Simulation summary

| Formula | Space group | Theory | Shear modulus G [GPa] | E-modulus [GPa] |
|---|---|---|---|---|
| CdO3Se | Pnma | r2SCAN+rVV10 | 34 | 89 |
| Ga5Zr3 | Cmcm | r2SCAN meta-GGA | 60 | 155 |
| In4PdSr | Cmcm | r2SCAN meta-GGA | 28 | 73 |
| As10Br8Mn7O18 | P-1 | r2SCAN+U+rVV10 | 10 | 27 |
| Sc11Ga20NbO48 | F222 | r2SCAN meta-GGA | 87 | 226 |
| CsI3 | Pnma | r2SCAN+rVV10 | 5 | 12 |
| GeSc2Te4 | C2/m | r2SCAN meta-GGA | 27 | 65 |
| InSSc3 | Pnma | r2SCAN+rVV10 | 34 | 88 |